MACE-MPA-0 (machine-learned potential) run on Cs2ZrBr3I3 [R3m], +3% biaxial strain in the (0001) plane, other dimensions held finished: E(ε) − E(0) = 3.535 meV atom⁻¹, average in-plane stress (tensile positive) = 0.379 GPa
r²SCAN+D3(BJ) run on AlGaSeS [#156], +2.4% biaxial strain in (0001), no Poisson relaxation finished: E(ε) − E(0) = 10.94 meV atom⁻¹, average in-plane stress (tensile positive) = 3.078 GPa
PET-OMAD-S (machine-learned potential) run on Co2PtPdO4 [#12], +3% biaxial strain in (100), no Poisson relaxation finished: E(ε) − E(0) = 26.69 meV atom⁻¹, average in-plane stress (tensile positive) = 13.01 GPa
PET-OMat-S (machine-learned potential) run on AlCo [#166], under biaxial strain of -1% in the (0001) plane finished: E(ε) − E(0) = 2.334 meV atom⁻¹, average in-plane stress (tensile positive) = -2.959 GPa
SevenNet-l3i5 (machine-learned potential) run on Al3As2Sb [#44], under biaxial strain of -1% in the (001) plane finished: E(ε) − E(0) = 1.345 meV atom⁻¹, average in-plane stress (tensile positive) = -0.825 GPa
MEAM (force field) run on MnFe2Co8Ni [Cmm2], -3.6% biaxial strain in the (001) plane, other dimensions held finished: E(ε) − E(0) = 40.66 meV atom⁻¹, average in-plane stress (tensile positive) = -17.61 GPa
PBE run on Ge2N2O [Cmc21], +0.8% biaxial strain in the (001) plane finished: E(ε) − E(0) = 1.080 meV atom⁻¹, average in-plane stress (tensile positive) = 1.552 GPa
GFN1-xTB (tight binding) run on SnGe5 [#12], under biaxial strain of +1% in the (001) plane finished: E(ε) − E(0) = 1.739 meV atom⁻¹, average in-plane stress (tensile positive) = 1.075 GPa
PBEsol run on GaSrGeH [#156], under biaxial strain of -1% in the (10-10) plane finished: E(ε) − E(0) = 1.237 meV atom⁻¹, average in-plane stress (tensile positive) = -1.082 GPa
Stillinger-Weber (force field) run on Hg4SeTe3 [#160], under biaxial strain of -3% in the (0001) plane finished: E(ε) − E(0) = 13.32 meV atom⁻¹, average in-plane stress (tensile positive) = -2.200 GPa
GFN1-xTB (tight binding) run on MoSSe, sheet, +3.6% uniaxial strain along a shortest lattice vector finished: E(ε) − E(0) = 8.929 meV atom⁻¹, σ_2D (uniaxial, tensile positive) = 2.393 N/m
GFN1-xTB (tight binding) run on GaB3N2P2 [#44], under biaxial strain of +1.6% in the (010) plane finished: E(ε) − E(0) = 6.289 meV atom⁻¹, average in-plane stress (tensile positive) = 4.413 GPa
PET-MAD-S 1.6 (machine-learned potential) run on Cu2ZnSnSe4 [I-42m], +1.5% biaxial strain in the (100) plane, other dimensions held finished: E(ε) − E(0) = 4.113 meV atom⁻¹, average in-plane stress (tensile positive) = 1.832 GPa
MACE-MPA-0+D3(BJ) (machine-learned potential) run on TiZrPb2O6 [#160], under biaxial strain of +1% in the (0001) plane finished: E(ε) − E(0) = 2.328 meV atom⁻¹, average in-plane stress (tensile positive) = 2.696 GPa
MACE-MPA-0+D3(BJ) (machine-learned potential) run on TaNaSO2 [#123], under biaxial strain of +1% in the (110) plane finished: E(ε) − E(0) = 2.342 meV atom⁻¹, average in-plane stress (tensile positive) = 2.371 GPa
PBE run on GaIn2YO6 [#146], +2% strain applied along the [1-100] axis finished: E(ε) − E(0) = 2.490 meV atom⁻¹, uniaxial stress (tension positive) = 3.122 GPa
PBE run on Ca2ZnN2 [I4/mmm], -1.2% uniaxial strain along [110] finished: E(ε) − E(0) = 0.931 meV atom⁻¹, uniaxial stress (tension positive) = -1.577 GPa
LDA run on MoTiNa2O6 [#146], under biaxial strain of +3% in the (0001) plane finished: E(ε) − E(0) = 16.55 meV atom⁻¹, average in-plane stress (tensile positive) = 7.651 GPa
PET-OMat-S (machine-learned potential) run on Ag2K2SeTe [#99], under biaxial strain of +2% in the (001) plane finished: E(ε) − E(0) = 2.783 meV atom⁻¹, average in-plane stress (tensile positive) = 0.724 GPa
PET-OMat-S+D3(BJ) (machine-learned potential) run on YCuSe2 [P21/c], -3% biaxial strain in the (100) plane finished: E(ε) − E(0) = 16.64 meV atom⁻¹, average in-plane stress (tensile positive) = -4.539 GPa
PET-OMAD-S (machine-learned potential) run on PbSiGe2 [Pmm2], +3% uniaxial strain along [100] finished: E(ε) − E(0) = 4.900 meV atom⁻¹, uniaxial stress (tension positive) = 2.058 GPa
SevenNet-0 (machine-learned potential) run on WTa [#65], +2% strain applied along the [010] axis finished: E(ε) − E(0) = 3.178 meV atom⁻¹, uniaxial stress (tension positive) = 2.966 GPa
RPBE run on Cd2SSe [#115], under biaxial strain of -3% in the (001) plane finished: E(ε) − E(0) = 7.952 meV atom⁻¹, average in-plane stress (tensile positive) = -1.445 GPa
SevenNet-0 (machine-learned potential) run on In2Sc2YN5 [#8], under biaxial strain of +2% in the (001) plane finished: E(ε) − E(0) = 8.484 meV atom⁻¹, average in-plane stress (tensile positive) = 5.150 GPa